Computed values

Q: What does GGA-PBEsol give for Hf$_{0.5}$Zr$_{0.5}$O$_{2}$ with the monoclinic P21/c structure and 12.5% cationic substitution by Ce (epitaxial constraint: polar phase (001), biaxial strain 0%, orientation of lowest energy for this phase, 1 SQS, Hf$_{14}$Zr$_{14}$Ce$_{4}$O$_{64}$) (remark: not checked against measurements)?
A: The calculated energy band gap (counting any defect levels) is 2.2 eV.

Q: What does GGA-PBEsol give for polar orthorhombic (Pca21) ZrO2 with Ti on 3.12% of the cation sites (stress-free, one quasi-random Zr31TiO64 cell) (remark: not checked against measurements)?
A: The calculated energy band gap (counting any defect levels) is 3.0 eV.

Task: estimate the r²SCAN result for Ce:HfO$_{2}$ (monoclinic P21/c, 12.5% cation substitution, adjacent cation planes ⊥ polar-phase a axis filled in sequence) (Hf$_{28}$Ce$_{4}$O$_{64}$ supercell, zero stress) (remark: not checked against measurements).
Answer: calculated energy band gap (counting any defect levels) 2.3 eV

Task: estimate the GGA-PBEsol result for a (001) superlattice of rutile TiO2 and ZrO2 (3 and 3 cation planes in turn, stress-free, space group Amm2) (remark: not checked against measurements).
Answer: calculated energy band gap 2.3 eV